DFT results

| crystal | case | theory | remark | result |
|---|---|---|---|---|
| magnesium- and silicon-codoped wurtzite AlN, with 12.5% and 12.5% of cation sites occupied, respectively | stress-free, one quasi-random Al36Mg6Si6N48 cell, single domain | r²SCAN | not checked against measurements | piezoelectric constant e33 1.43 C/m²; piezoelectric constant e31 -0.56 C/m²; piezoelectric constant e15 -0.30 C/m²; piezoelectric constant e31,f of a clamped film -0.98 C/m² |
| Hf(NEtMe)4 adsorbed on amorphous InGaZnO4 with 6.9 OH per nm² | coverage 0.43 per nm², reacted: HfC12H33N4 (with H from the surface, on Ga and O) | rev-vdW-DF2//r2SCAN+rVV10 | not checked against measurements; one small patch, and a learned potential made the glass; the surface is metastable, as it has a lower form; other products may be lower | reactive adsorption energy from the gas (negative if exothermic) -3.26 eV |
| pristine α-Al2O3(0001) | C atom (bonded to O and 2 C; one of 2 alike) of intact adsorbed acetylacetone (enol), coverage 0.73 per nm² | r2SCAN on r2SCAN+rVV10 geometries | at best metastable, as a reacted form is lower | range of the initial-state C 1s shifts over the like atoms (highest less lowest) 0.15 eV |
| hydroxylated β-Ga2O3(010), with 5.8 terminal OH and 5.8 bridging OH per nm² | reaction O-H* + Sn(tBu)(NMe2)3 → O-Sn(tBu)(NMe2)2* + HNMe2 (first ligand exchange), 1.37 nm² cell | r2SCAN+rVV10 | other bonds change too | Bader charge of the reacting O atom at the transition state -1.28 e; Bader charge of the reacting H atom at the transition state 0.58 e; Bader charge of the reacting Sn atom at the transition state 1.89 e; Bader charge of the reacting N atom at the transition state -1.22 e |
| SiO2 (amorphous, Si-CH3 coverage 4.1 nm⁻²) | Hf atom (in a molecule with no bond to the surface; bonded to 3 N and 5 C) of intact adsorbed HfCp(NMe2)3, coverage 0.69 per nm² | HSE06 ΔSCF on r2SCAN+rVV10 geometries | its lab check passed, but had no case like this; one small patch, and a learned potential made the glass; its calibration, in a metal, may not carry over; less sure for a transition metal in a compound | core-level Hf 4f7/2 binding energy (from the vacuum level of the adsorbate-free surface, calibrated to one measured line) 19.77 eV |
| the gas-phase reaction AlH2(NHMe) → AlH2 + NHMe | - | ωB97M(2)//PBE0-D3(BJ) | not checked against measurements | bond dissociation enthalpy at 298 K 431.0 kJ/mol |
| intermediate of the gas-phase ligand exchange MoO2Br2 + Al(N(CH3)2)3 → MoO2(N(CH3)2)Br + Al(N(CH3)2)2Br | singlet, with both the old and the new bonds | ωB97X-D3(BJ) | - | Mo-Br distance (bond that the reaction breaks) 2.74 Å; Mo-Br Mayer bond order (bond that the reaction breaks) 0.58; Al-N distance (bond that the reaction breaks) 1.97 Å; Al-N Mayer bond order (bond that the reaction breaks) 0.56; Mo-N distance (bond that the reaction forms) 2.11 Å; Mo-N Mayer bond order (bond that the reaction forms) 0.67 |
| Al0.75Sc0.25N:Gd (4.17 cat%), layered hexagonal structure with the layers fixed flat | stress-free, one quasi-random Al34Sc12Gd2N48 cell | HSE06 on r2SCAN+rVV10 geometries | this method missed its lab check; 4f levels left out | calculated band gap (counting any defect levels) 2.9 eV |
| the gas-phase protolysis Pt(CH3)3Cp + HCOOH → Pt(HCOO)(CH3)2Cp + CH4 | - | PW6B95-D3(BJ)//ωB97X-D3(BJ) | the same calculation in ωB97M-V missed its lab check on activation energies | activation enthalpy at 298 K (from separated reactants, singlet path) 127.9 kJ/mol |
| Zr(NEtMe)4 adsorbed on Si(100)-(2×1), with one Cl on each dimer atom | coverage 0.42 per nm², intact | r2SCAN+rVV10 | the gap nearly closes, so it's sensitive to the cell and method | shortest nonbonded distance from adsorbate H to surface Cl 2.80 Å; largest change in Zr-N bond length on adsorption 0.018 Å; largest change in C-H bond length on adsorption 0.010 Å |
| gas-phase dissociative electron attachment e⁻ + SiMe(OMe)3 → SiMe(OMe)2 + OCH3⁻ | - | PBE0-D3(BJ)//ωB97X-D3(BJ) | not checked against measurements | thermochemical threshold energy at 0 K 3.56 eV |
| C2H2/Rh(111), clean surface | coverage 1.01 per nm², intact | rev-vdW-DF2 | - | shortest bond from adsorbate C to surface Rh 2.01 Å |